First-principles data

PBEsol gives Si: the Si(001) surface with 3 Cl, 1 P and 1 Si added, structure 46c694 an energy relative to the initial configuration of -0.22 eV.